DFT results

Within r²SCAN, RuNiGe4 (space group R-3m) is found to have a density of states within about 0.4 eV of the Fermi level of 0.419 states/eV per atom.

The point defect Au_Ni in B20 NiSi (space group P2_13) (dopant: Au, 25%) was studied in PW91, where its density of states within about 0.4 eV of the Fermi level equals 0.408 states/eV per atom.

Pb substituting for In (site 1 of 2) in CaIn2Si2 (space group P4mm) (8.33% Pb) was studied in PBE, where its density of states within about 0.4 eV of the Fermi level equals 0.216 states/eV per atom.

Within LDA, the point defect Nb_Ta in Ta3Pb (space group Pm-3n) (dopant: Nb, 16.7%) (remark: doubtful) is found to have a density of states within about 0.4 eV of the Fermi level of 0.911 states/eV per atom.

The point defect H_i^× in Hf2CS (space group R-3m) (simulation box of 28 atoms) was studied in MS2, where its density of states within about 0.4 eV of the Fermi level equals 0.240 states/eV per atom.

The point defect Mn_Ti (site 2 of 2) in Ti3TaSi8 (space group C222) (sublattice concentration 1/6) was studied in r²SCAN, where its density of states within about 0.4 eV of the Fermi level equals 0.299 states/eV per atom, its spin polarisation near the Fermi level equals 6.29 %, its net spin moment of the cell equals 2.333 μB and its largest spin moment on one atom equals 2.488 μB.

The point defect V_Si^× in PbSiGe2 (space group P3m1) (simulation box of 36 atoms) was studied in PBE, where its density of states within about 0.4 eV of the Fermi level equals 0.220 states/eV per atom.

Within PBEsol, ThGeTe (space group I4/mmm) (remark: doubtful) is found to have a density of states within about 0.4 eV of the Fermi level of 0.260 states/eV per atom.

Within LDA, a neutral Mg-on-Li antisite in LiMg7 (space group P-6m2) (under +0.5% of biaxial strain in the (0001) plane, 48-atom cell) is found to have a density of states within about 0.4 eV of the Fermi level of 0.388 states/eV per atom.

CoAg3 (space group Pm-3m) was studied in RPBE (remark: doubtful), where its density of states within about 0.4 eV of the Fermi level equals 0.630 states/eV per atom and its spin polarisation near the Fermi level equals -56.99 %.

Within PBE, substitutional bismuth in hcp Al (space group P6_3/mmc, hexagonal) (1 in 48) (remark: doubtful) is found to have a density of states within about 0.4 eV of the Fermi level of 0.383 states/eV per atom.

Within LDA, CoNi2Si3Ge3 (space group Imm2) is found to have a density of states within about 0.4 eV of the Fermi level of 0.291 states/eV per atom.